compound, method, remark, result
one Mo adatom at the triangular-microfaceted B step of the Rh(111) surface, DFT (PBEsol), "the same calculation in r2SCAN+rVV10 missed its lab check on barriers; the adatom is metastable, as it's lower once it enters or rearranges the surface", "upper-terrace surface diffusion activation energy, hop mechanism 0.436 eV; hop barrier for an adatom attached at the step's foot, moving along the step 0.554 eV; energy barrier for an adatom at the upper step edge to hop down to the lower terrace 0.680 eV; Ehrlich-Schwoebel (ES) barrier, hopping mechanism, as descent saddle minus terrace saddle 0.805 eV; step-edge exchange barrier for downward transport, referenced to the adatom at the upper edge 0.051 eV; step-edge (Ehrlich–Schwoebel) barrier for interlayer exchange, descent saddle minus terrace saddle 0.177 eV"
Mo adatom at a close-packed step on Mo(110) with Cu at alternate step-edge sites, RPBE, "the same calculation in r2SCAN+rVV10 missed its lab check on barriers; the adatom is metastable, as it's lower once it enters or rearranges the surface; the added element's arrangement is assumed", "upper-terrace surface diffusion activation energy, hop mechanism 0.626 eV; hop barrier for an adatom attached at the step's foot, moving along the step 0.667 eV; energy barrier for an adatom at the upper step edge to hop down to the lower terrace 1.755 eV; Ehrlich-Schwoebel (ES) barrier, hopping mechanism, as descent saddle minus terrace saddle 1.642 eV; step-edge exchange barrier for downward transport, referenced to the adatom at the upper edge 0.476 eV; step-edge (Ehrlich–Schwoebel) barrier for interlayer exchange, descent saddle minus terrace saddle 0.363 eV"
Cu adatom at a close-packed step on Cu(100) with Bi at alternate step-edge sites, r2SCAN+rVV10, "this method missed its lab check on barriers; the adatom is metastable, as it's lower once it enters or rearranges the surface; it may sink or react before it hops; the added element's arrangement is assumed", "upper-terrace surface diffusion activation energy, hop mechanism 0.620 eV; hop barrier for an adatom attached at the step's foot, moving along the step 0.484 eV; energy barrier for an adatom at the upper step edge to hop down to the lower terrace 0.910 eV; Ehrlich-Schwoebel (ES) barrier, hopping mechanism, as descent saddle minus terrace saddle 0.585 eV; step-edge exchange barrier for downward transport, referenced to the adatom at the upper edge 0.003 eV; step-edge (Ehrlich–Schwoebel) barrier for interlayer exchange, descent saddle minus terrace saddle -0.322 eV"
"single Rh atom adsorbed at an A-type, square-microfaceted step of Ir(111)", RPBE, the same calculation in r2SCAN+rVV10 missed its lab check on barriers, "upper-terrace surface diffusion activation energy, hop mechanism 0.208 eV; hop barrier for an adatom attached at the step's foot, moving along the step 0.899 eV; energy barrier for an adatom at the upper step edge to hop down to the lower terrace 0.512 eV; Ehrlich-Schwoebel (ES) barrier, hopping mechanism, as descent saddle minus terrace saddle 0.002 eV; step-edge exchange barrier for downward transport, referenced to the adatom at the upper edge 0.790 eV; step-edge (Ehrlich–Schwoebel) barrier for interlayer exchange, descent saddle minus terrace saddle 0.280 eV"
one Ir adatom at the triangular-microfaceted B step of the Ru(0001) surface, r2SCAN+rVV10, this method missed its lab check on barriers; the program warned about an electronic state; the slab's magnetism may be an artefact, "upper-terrace surface diffusion activation energy, hop mechanism 0.604 eV; energy barrier for an adatom at the upper step edge to hop down to the lower terrace 0.471 eV; Ehrlich-Schwoebel (ES) barrier, hopping mechanism, as descent saddle minus terrace saddle 0.070 eV; step-edge exchange barrier for downward transport, referenced to the adatom at the upper edge 0.461 eV; step-edge (Ehrlich–Schwoebel) barrier for interlayer exchange, descent saddle minus terrace saddle 0.061 eV"
a single Ag adatom at a B step (with a triangular microfacet) of Co(0001), RPBE, the same calculation in r2SCAN+rVV10 missed its lab check on barriers, "upper-terrace surface diffusion activation energy, hop mechanism 0.034 eV; hop barrier for an adatom attached at the step's foot, moving along the step 0.235 eV; energy barrier for an adatom at the upper step edge to hop down to the lower terrace 0.389 eV; Ehrlich-Schwoebel (ES) barrier, hopping mechanism, as descent saddle minus terrace saddle 0.351 eV; step-edge exchange barrier for downward transport, referenced to the adatom at the upper edge 0.726 eV; step-edge (Ehrlich–Schwoebel) barrier for interlayer exchange, descent saddle minus terrace saddle 0.688 eV"
a single Rh adatom at a close-packed step of W(110), r2SCAN+rVV10, this method missed its lab check on barriers; the slab's magnetism may be an artefact, "upper-terrace surface diffusion activation energy, hop mechanism 0.838 eV; hop barrier for an adatom attached at the step's foot, moving along the step 0.574 eV; energy barrier for an adatom at the upper step edge to hop down to the lower terrace 1.256 eV; Ehrlich-Schwoebel (ES) barrier, hopping mechanism, as descent saddle minus terrace saddle 0.690 eV; step-edge exchange barrier for downward transport, referenced to the adatom at the upper edge 1.689 eV; step-edge (Ehrlich–Schwoebel) barrier for interlayer exchange, descent saddle minus terrace saddle 1.123 eV"
"single Au atom adsorbed at an A-type, square-microfaceted step of Ni(111)", r2SCAN+rVV10, this method missed its lab check on barriers, "upper-terrace surface diffusion activation energy, hop mechanism 0.096 eV; hop barrier for an adatom attached at the step's foot, moving along the step 0.338 eV; energy barrier for an adatom at the upper step edge to hop down to the lower terrace 0.443 eV; Ehrlich-Schwoebel (ES) barrier, hopping mechanism, as descent saddle minus terrace saddle 0.339 eV; step-edge exchange barrier for downward transport, referenced to the adatom at the upper edge 0.550 eV; step-edge (Ehrlich–Schwoebel) barrier for interlayer exchange, descent saddle minus terrace saddle 0.447 eV"